At the DFT (PBEsol) level, β-Mg3As2 (+2% biaxial strain in the (10-10) plane) shows a lattice constant c of 6.811 Å, a density of 3.440 g/cm³, a mean distance to the nearest neighbour of 2.653 Å, a shortest distance from Mg to its first shell of neighbours of 2.608 Å, a longest distance from Mg to its first shell of neighbours of 2.970 Å and a strain normal to the (10-10) plane of -1.602 %. Experimentally, unstrained Mg3As2 (D5_3, Ia-3) has a density of 3.165 g/cm³. Experimentally, unstrained Mg3As2 (hexagonal high-temperature modification, P-3m1) has a = 4.26, c = 6.738 Å.